Formula & Case & Theory & Remark & E$_{B}$(Cu 2p3/2) (E$_{F}$ = 0, calibrated to one experimental line) [eV] & Cu 2p3/2 BE shift from the substrate signal [eV] \\
\hline
bare Cu(111) & surface Cu atom (bonded to 9 Cu, and to Cl of the adsorbate; level with the adsorbate-free surface's top heavy atom; one of 3 alike) beside the adsorbed product of the step BCl3 → BCl2* + Cl*, coverage 1.14 per nm² & PBEsol ΔSCF on r²SCAN+rVV10 geometries & its lab check passed, but had no case like this; the product may have lower forms & 932.59 & -0.22 \\